* clean Si(001)-2×1 with a single Ge atom immediately beneath the site, reaction SiH2Cl2(g) → SiHCl2* + H* (dissociative adsorption) at the two atoms of one dimer (bare Si and bare Si), 2.36 nm² cell: HSE06-D3(BJ)//r²SCAN+rVV10 (remark: r2SCAN+rVV10 missed its lab check on barriers) forward reaction barrier from the adsorbed state 0.23 eV, ΔE‡ measured from the infinitely separated reactants -0.39 eV, reverse activation energy 2.12 eV, effective energy barrier (largest climb from any state to any later state on the path) 0.23 eV
* unsupported 8-cation-layer ZrO2 (110) slab cleaved from the cubic Fm-3m phase, with 3 H2O taken up on each face per 36 Å² cell: r²SCAN+rVV10 (remark: not checked against measurements; the film left that phase as it relaxed, and what it became depends on the search) effective coordination number in cation layer 1 from the surface, averaged over both faces 5.9, effective coordination number in cation layer 2 from the surface, averaged over both faces 6.4, effective coordination number in cation layer 3 from the surface, averaged over both faces 6.4, effective coordination number in cation layer 4 from the surface, averaged over both faces 6.4
* HfSiO4 [I41/amd], interstitial C: r²SCAN with HSE06 band edges (remark: a lower state may be missing; an unsure finite-size correction; the host's gap may be too narrow) (+4/+2) transition level above the valence band 2.96 eV, (+4/+2) transition level below the conduction band 4.28 eV
* gas-phase ion-pair formation e⁻ + PH(iPr) → PH⁻ + iPr⁺ + e⁻: PBE0-D3(BJ)//ωB97X-D3(BJ) (remark: not checked against measurements) 0 K thermochemical threshold energy 9.01 eV
* formation of [ZrF3(OH)2(H2O)]⁻ from [ZrF3(OH)(H2O)4] in aqueous solution with release of 2 H2O and one H⁺: PBE0-D3(BJ)/SMD//B3LYP-D4 with no outer waters and a literature proton hydration energy (remark: the same calculation in ωB97M-V/SMD missed its lab check; the method's mean absolute error on like measurements is 4.1 log units) acid dissociation constant (pKa) at 25 °C 0.2
* amorphous Al2O3 film surface carrying 7.2 fluorine atoms per nm², ligand transfer F* + Sn(acac)2 → acac* + SnF(acac), which hands acac to a top Al atom (originally bonded to 2 O and 2 F), 1.11 nm² cell: r²SCAN+rVV10 (remark: this method missed its lab check on barriers; a higher saddle may lie on the way; one patch of a glass that a learned potential made; the surface is metastable, as it has a lower form) intrinsic barrier from the adsorbed state 0.74 eV, relative energy of the transition state, with the separated reactants as zero -1.41 eV, reverse activation energy from the adsorbed products 0.93 eV, overall barrier including desorption (largest rise from any state to a later one) 1.59 eV
* N-site O impurity paired with one Ga vacancy at the (10-10) wall between 180° domains in wurtzite GaN, the zigzag inversion boundary IDB*, charge -2, defect at (0.333, 0.667, 0) and (0.333, 0.667, -0.5) of the non-polar parent's cell, one defect per 99 Å² of wall: LDA on r²SCAN+rVV10 geometries (remark: not checked against measurements; the defect partly reverses its neighbours; uncorrected for its images' field, which can attract the wall) E_b to the domain wall (positive if attractive) 0.177 eV, defect energy offset between the two domains, magnitude 1.000 eV
* clean W(110), reaction [C4H10O3P]H* + MoCl5 → [C4H10O3P]MoCl4* + HCl at a full inhibitor layer of butylphosphonic acid (bound by BuPO3H2 → PC4H10O3* + ½ H2; 5.4 per nm²), 1.48 nm² cell: rev-vdW-DF2//r²SCAN+rVV10 (remark: not checked against measurements; from a constrained structure, not a true saddle) transition-state level, with the zero of energy at the separated reactants 1.09 eV
* amorphous In-Ga-Zn-O (In:Ga:Zn = 1:3:2), H that isn't a hydroxyl's at interstitial H (charge 0; with a neutral H atom or a hole on O): LAK on r²SCAN geometries (remark: a learned potential made the glass; such forms are almost never the stable ones; most sites ionize in HSE06) ¹H isotropic hyperfine coupling a_iso averaged over 9 sites 887 MHz, ¹H isotropic hyperfine coupling a_iso (lowest of 9 sites) 232 MHz, maximum isotropic ¹H hyperfine coupling constant over 9 sites 1230 MHz, ¹H isotropic hyperfine coupling (A_iso) scatter (1σ, N = 9 sites) 298 MHz
* InP, erbium-for-indium substitution, 1 × 10²⁰ neutral defects per cubic centimeter: r²SCAN + T-matrix and Boltzmann transport (remark: this method missed its lab check) lattice thermal conductivity at 300 K with defect scattering from the mass difference only 38.9 W/mK, lattice thermal conductivity at 300 K with defect scattering from force-constant changes only 29.5 W/mK
* β-Si3N4(0001) with 6.0 Si-H and 6.0 NH per nm², band of the bend of SiH bonded to three N (the lower in wavenumber of 2 such; 15 modes per cell), 1.5 nm² cell: r²SCAN+rVV10 relative contribution of the named vibration to the band 77 %
* amorphous In-Ga-Zn-O (In:Ga:Zn = 1:2:1), O atom (bonded to 3 In and 1 Ga; 3.36 Å from the defect) at interstitial H (charge -1; as a hydroxyl; nearest metals Ga at 2.3 Å, In at 2.4 Å, Ga at 2.6 Å, Zn at 2.6 Å and In at 2.6 Å): r2SCAN (remark: such values missed their lab check; a learned potential made the glass; metals trap two of the electrons, and in HSE06 such forms are almost never as stable as charge +1; includes a lasting rearrangement of the glass) C_Q (e²qQ/h) of ¹⁷O -2.73 MHz, electric field gradient asymmetry parameter 0.67
* neutral Si atom interacting with a neutral Sb atom in vacuum, lowest electronic state found, relative to the separate atoms: scalar-relativistic Hartree-Fock (remark: not checked against measurements; the basis may hold a barely bound electron too tightly) interatomic potential energy U(r) at r = 0.4 Å 2504.8 eV
* T-phase (P42/nmc) Hf0.5Zr0.5O2 (001) film with 3 layers of metal ions and vacuum on both sides, indexed on a 3.6 × 3.6 × 5.2 Å cell, Hf and Zr in alternate planes, bare: one-shot HSE06 on r²SCAN+rVV10 orbitals and geometries (remark: not checked against measurements; the k-mesh can miss a band edge) E_vac − E_CBM(bulk) averaged over both faces 2.67 eV
* gaseous Ta(NtBu)(OH)3⁻, doublet, anion of: (tert-butylimido)trihydroxotantalum: ωB97X-D3(BJ) (remark: the ion is at best metastable) R_Ta–N 1.811 angstrom, length of the shortest bond between central Ta and ligand O 1.975 angstrom, longest Ta–O distance from the central atom to a ligand 2.044 angstrom, N-Ta-O bond angle (min.) 109 deg, ∠(N–Ta–O)_max 123 deg, smallest angle subtended at tantalum by two bonded oxygen atoms 80 deg
* AuAl [P2_1/m], (001) top surface, current in that plane and perpendicular to [010], single crystal with fully diffuse surfaces: r²SCAN + a Boltzmann size-effect model (remark: not checked against measurements; its bulk resistivity comes from a calculation that missed its lab check) resistivity of a 5 nm wide square wire at 295 K 42.1 μΩ-cm, resistivity of a 10 nm wide square wire at 295 K 30.9 μΩ-cm, resistivity of a 20 nm wide square wire at 295 K 24.8 μΩ-cm